DFT results

Within PET-OMat-S (machine-learned potential), Ni6SiSb (P4/mmm) is found to have a bulk modulus of 184 GPa.